Simulation summary

Task: estimate the r2SCAN molecular dynamics result for one impact of a neutral 50 eV Ar atom on initially clean buckled-dimer Si(100)-p(2×2) with 13.5 F atoms added per nm² (incident along the normal, aimed at a point 0.1 Å from the middle of the widest gap between the top atoms, on a line that passes 1.44 Å from F 0.5 Å below the top and 0.89 Å from Si 3.5 Å below the top, slab at 0 K) (remark: not checked against measurements; the slab is thin for this impact; one trajectory, not a mean).
Answer: kinetic energy of the SiF2 ejected from the front 0.62 eV, exit angle of the SiF2 ejected from the front (from the normal) 16 degrees and rotational and vibrational kinetic energy of the SiF2 ejected from the front (as it comes clear) 0.25 eV